First-principles data

| Formula | Space group | Case | Functional | Remark | Result |
|---|---|---|---|---|---|
| AuBi | Fddd | (001)-oriented surface, film 11.6 angstroms in thickness | DFT-PBEsol | - | electronic DOS in a window of about ±0.2 eV centered on the Fermi energy 0.482 states/eV per atom |
| BaZnGe | - | thin film exposing the (11-20) face, ~9 Å thick, outermost Ba replaced by La | optB88-vdW | - | electronic DOS in a window of about ±0.2 eV centered on the Fermi energy 0.714 states/eV per atom |
| Ru3Rh2CoAl6 | Immm | (001) surface, 18.8 Å film | N12 | - | electronic DOS in a window of about ±0.2 eV centered on the Fermi energy 0.404 states/eV per atom |
| TaCu2Zn3 | P4/mmm | (110)-oriented surface, film 8.0 angstroms in thickness | DFT (LDA) | - | electronic DOS in a window of about ±0.2 eV centered on the Fermi energy 0.492 states/eV per atom |
| CaMgCu | P4/nmm | (100)-oriented surface, film 8.5 angstroms in thickness | DFT-r2SCAN | - | electronic DOS in a window of about ±0.2 eV centered on the Fermi energy 0.529 states/eV per atom |
| InBi2Se4 | R-3m | 2D sheet, 1-layer | v2-sregTM | - | electronic DOS in a window of about ±0.2 eV centered on the Fermi energy 0.679 states/eV per atom |
| In2Te3 | R-3c | (0001)-oriented surface, film 13.3 angstroms in thickness | r²SCAN+D3(BJ) | - | electronic DOS in a window of about ±0.2 eV centered on the Fermi energy 0.367 states/eV per atom |
| AuAgSn2 | P21/m | - | vdW-DF3-opt2 | - | electronic DOS in a window of about ±0.2 eV centered on the Fermi energy 0.434 states/eV per atom |
| MgRuGa | - | thin film exposing the (110) face, ~14 Å thick, outermost Ga replaced by In | HISS | - | electronic DOS in a window of about ±0.2 eV centered on the Fermi energy 0.360 states/eV per atom |
| LaIr2GeP | P4/nmm | (100)-oriented surface, film 4.1 angstroms in thickness | DFT-HSE06 | doubtful | electronic DOS in a window of about ±0.2 eV centered on the Fermi energy 0.508 states/eV per atom |
| NaO3 | Imm2 | (010) surface, 13.5 Å film | HISS | - | electronic DOS in a window of about ±0.2 eV centered on the Fermi energy 0.230 states/eV per atom |
| Co7Ga3 | C2/m | (010)-oriented surface, film 4.0 angstroms in thickness | DFT-r2SCAN | - | electronic DOS in a window of about ±0.2 eV centered on the Fermi energy 0.688 states/eV per atom; spin polarization P close to the Fermi level -36.38 %; maximum spin magnetic moment on a single atom 2.134 μB |